HSE06 run on Sc2S (scandium sulfide) (P63mc, #186), neutral V_Sc (site 1 of 2), Sc-rich environment, 24 atoms per supercell (remark: doubtful: it includes the strain energy of another functional's geometry) finished: energy of formation = 1.73 eV